| Crystal | Symmetry | Theory | E_f [eV per atom] |
|---|---|---|---|
| monoclinic TlHSeO4 | P21/m, no. 11 | DFT-r2SCAN | -0.8 |
| triclinic RbHgHF6 | P-1, no. 2 | DFT-r2SCAN | -1.7 |
| monoclinic Mn3Ni3Li4Te2O16 | Cm, no. 8 | r2SCAN+U | -1.7 |
| monoclinic C12H16CuN4O4 | P21/c, no. 14 | r2SCAN+rVV10 | -0.3 |
| rhombohedral PuMnAg2O6 | R-3, no. 148 | DFT-r2SCAN | -1.6 |
| monoclinic Pt6Pd2Rh | C2/m, no. 12 | DFT-r2SCAN | 0.0 |
| orthorhombic RuNbB3 | Cmcm, no. 63 | DFT-r2SCAN | -0.6 |
| Li2Zr2CoIrSn2 | P-4m2 | DFT-r2SCAN | -0.6 |